DFT results

compound & symmetry & case & method & result \\
\hline
UNi2In & Fm-3m & +3.6% biaxial strain in the (001) plane, other dimensions held & HISS & N(E) within ~0.2 eV of EF 0.718 states/eV per atom; mean magnitude of the group velocity on the Fermi surface 3.818 10⁵ m/s; E_strained − E_unstrained 38.37 meV atom⁻¹; direction-averaged in-plane stress σip (positive for tension) 9.184 GPa \\
CaRuC & P4/nmm & at 4.5 GPa & LDA & N(E) within ~0.2 eV of EF 0.490 states/eV per atom \\
IrPtGe2Si2 & R-3m & - & LDA & N(E) within ~0.2 eV of EF 0.217 states/eV per atom \\
Cu3Ga2Pt3 & Pmmm, orthorhombic & - & optB86b-vdW & N(E) within ~0.2 eV of EF 0.257 states/eV per atom \\